Calculated properties

Within r²SCAN+D3(BJ), a nanosheet of CuSe2Cl (P21/c) (2-layer stack) is found to have an electron affinity of 4.92 eV.